Simulation summary

Task: estimate the r²SCAN with spin–orbit coupling result for triclinic C13H16O4 (P-1, No. 2).
Answer: hole-band spin splitting 0.00 meV, valence-band spin-splitting coefficient α 0.00 eV Å, SOC-induced conduction-band spin splitting 0.00 meV and spin-splitting coefficient α for conduction electrons 0.00 eV Å

Q: What does r²SCAN with spin–orbit coupling give for Cs2SnS14 (P21/c)?
A: The hole-band spin splitting is 0.00 meV, the valence-band spin-splitting coefficient α is 0.00 eV Å, the SOC-induced conduction-band spin splitting is 0.00 meV and the spin-splitting coefficient α for conduction electrons is 0.00 eV Å.

Q: What does r²SCAN with spin–orbit coupling give for orthorhombic C12H9InO6 (Pmc21, No. 26)?
A: The hole-band spin splitting is 0.00 meV and the SOC-induced conduction-band spin splitting is 0.00 meV.

Q: What does r²SCAN with spin–orbit coupling give for orthorhombic Tl4Bi2S5 (Pnma, No. 62)?
A: The hole-band spin splitting is 0.00 meV, the valence-band spin-splitting coefficient α is 0.00 eV Å, the SOC-induced conduction-band spin splitting is 0.00 meV and the spin-splitting coefficient α for conduction electrons is 0.00 eV Å.

Task: estimate the r²SCAN with spin–orbit coupling result for monoclinic Ba4Mg(CN2)4F2 (P21/c, No. 14).
Answer: hole-band spin splitting 0.00 meV, valence-band spin-splitting coefficient α 0.00 eV Å, SOC-induced conduction-band spin splitting 0.00 meV and spin-splitting coefficient α for conduction electrons 0.00 eV Å

Task: estimate the r²SCAN with spin–orbit coupling result for tetragonal Li3CrO4Cl (P4/nmm, No. 129).
Answer: hole-band spin splitting 0.00 meV, valence-band spin-splitting coefficient α 0.00 eV Å, SOC-induced conduction-band spin splitting 0.00 meV and spin-splitting coefficient α for conduction electrons 0.00 eV Å

Q: What does r²SCAN with spin–orbit coupling give for triclinic C5H5BF3NO (P-1, No. 2)?
A: The hole-band spin splitting is 0.00 meV, the valence-band spin-splitting coefficient α is 0.00 eV Å, the SOC-induced conduction-band spin splitting is 0.00 meV and the spin-splitting coefficient α for conduction electrons is 0.00 eV Å.

Q: What does r²SCAN with spin–orbit coupling give for cubic Sc3Cu3Bi4 (I-43d, No. 220)?
A: The hole-band spin splitting is 0.00 meV and the SOC-induced conduction-band spin splitting is 6 meV.